## ordered Ge0.75Si0.25O2 in P2/m, -1% biaxial strain parallel to (100)
r²SCAN results
calculated minimum direct band gap: 3.264 eV

## ordered Sn0.75Ge0.25O2 in Pmmm
HSE06@PBE results
calculated minimum direct band gap: 2.532 eV